{"formula": "In2Ga3AlP4Sb2", "sg": "Cm", "xc": "AM05", "remark": "doubtful: it includes the strain energy of another functional's geometry", "energy of mixing ΔE_mix (reference states: In5AlP4Sb2 and Ga5AlP4Sb2, both in space group Cm) [meV per atom]": 10.59}
{"formula": "In3Ga2AlP4Sb2", "sg": "Cm", "xc": "r²SCAN", "energy of mixing ΔE_mix (reference states: In5AlP4Sb2 and Ga5AlP4Sb2, both in space group Cm) [meV per atom]": 25.41}